Compound & Symmetry & System & Theory & Result \\
\hline
cubic La-Pd compound LaPd₅ & No. 216 & - & SevenNet-0 (machine-learned potential) & wavenumber of the lowest-lying optical phonon at the Brillouin zone centre (negative if imaginary) 30.14 cm^-1 \\
trigonal In₆P₃AsSb₂ & No. 156 & - & DFT (PBEsol) & wavenumber of the lowest-lying optical phonon at the Brillouin zone centre (negative if imaginary) 20.09 cm^-1 \\
monoclinic C₄H₇N₃Se₂ & No. 14 & - & rVV10 & wavenumber of the lowest-lying optical phonon at the Brillouin zone centre (negative if imaginary) 17.09 cm^-1 \\
UHg2 & P6/mmm & +2.4% biaxial strain in the (0001) plane & DFT (PBEsol) & wavenumber of the lowest-lying optical phonon at the Brillouin zone centre (negative if imaginary) 49.27 cm^-1 \\
tetragonal La-Y-Li-Cd compound La₂Y₄Li₅Cd & No. 139 & - & SevenNet-l3i5 (machine-learned potential) & wavenumber of the lowest-lying optical phonon at the Brillouin zone centre (negative if imaginary) 42.89 cm^-1 \\
tetragonal Ni-In-Ag compound NiIn₄Ag & No. 123 & - & MACE-MPA-0 (machine-learned potential) & wavenumber of the lowest-lying optical phonon at the Brillouin zone centre (negative if imaginary) -27.65 cm^-1 \\
rhombohedral ordered Al₀.₅Ga₀.₅ & No. 166 & -1.5% biaxial strain in the (0001) plane, other dimensions held & DFT (PBEsol) & wavenumber of the lowest-lying optical phonon at the Brillouin zone centre (negative if imaginary) 96.15 cm^-1 \\
hexagonal U-Cu-Ga compound UCuGa & No. 194 & - & SevenNet-0 (machine-learned potential) & wavenumber of the lowest-lying optical phonon at the Brillouin zone centre (negative if imaginary) 43.27 cm^-1 \\
Au6SnBi & Pmm2 & - & DFT (PBEsol) & wavenumber of the lowest-lying optical phonon at the Brillouin zone centre (negative if imaginary) 23.11 cm^-1 \\
EuLi4P3 & P4/mmm & - & HSE06 hybrid DFT & wavenumber of the lowest-lying optical phonon at the Brillouin zone centre (negative if imaginary) 92.70 cm^-1 \\
MgTaPt6 & P4/mmm & - & r2SCAN meta-GGA & wavenumber of the lowest-lying optical phonon at the Brillouin zone centre (negative if imaginary) 91.88 cm^-1 \\
monoclinic ordered In₀.₂₅Al₀.₇₅N & No. 6 & +3% biaxial strain in the (001) plane, other dimensions held & DFT (PBEsol) & wavenumber of the lowest-lying optical phonon at the Brillouin zone centre (negative if imaginary) 136.4 cm^-1; ε∞ (isotropic average) 5.481; mean long-wavelength refractive index 2.341 \\